DFT results

Task: estimate the HISS result for complex of one oxygen vacancy and 2 hydrogen atoms near the a-Al2O3/a-InGaZnO4 interface (z = 1.6 Å into amorphous InGaZnO4, with z = 0 at interface 2) (remark: one site in one model; includes a wider rearrangement of the stack; a lower structure may be missing; the passivant doesn't stay bonded at the defect; a nearby site is lower; a lower state of another sort isn't counted; an unsure charge correction; not checked against measurements).
Answer: E_bind(2 H) referenced to free atoms, positive for binding, at EF = EV of a-InGaZnO4 10.98 eV and Eb relative to 2 free H atoms (positive if bound), EF at midgap of a-InGaZnO4 7.42 eV

Q: What does r2SCAN meta-GGA give for an O vacancy with added 2 H near the interface of amorphous SiO2 on amorphous InGaZnO4 (model 2) (0.5 Å into the amorphous SiO2 from interface 2) (remark: one site in one model; includes a wider rearrangement of the stack; the passivant doesn't stay bonded at the defect; not checked against measurements)?
A: The E_bind(2 H) referenced to free atoms, positive for binding, at EF = EV of a-InGaZnO4 is 8.18 eV and the Eb relative to 2 free H atoms (positive if bound), EF at midgap of a-InGaZnO4 is 6.67 eV.